First-principles data

[r2SCAN with HSE06 band edges] antiferrodistortive strontium titanium oxide, N_O, position 4a, x/a = 0, y/b = 0, z/c = 0.25 (remark: By its imaginary polar vibration the perfect crystal would distort at 0 K, and these numbers are for the undistorted form): zero-phonon line energy E_ZPL for capture of an electron by the defect with charge 0 = 1.99 eV, lattice relaxation energy for electron capture by the 0 charge state = 1.05 eV, average vibrational quantum for electron capture by a centre of charge 0 = 62 meV, lower bound on the electron–phonon coupling strength (Huang–Rhys S) for electron capture at defect charge 0 = 17.0, classical energy barrier to non-radiative electron capture by the defect in charge state 0 = 0.21 eV, emission peak energy for radiative electron capture in charge state 0 = 0.94 eV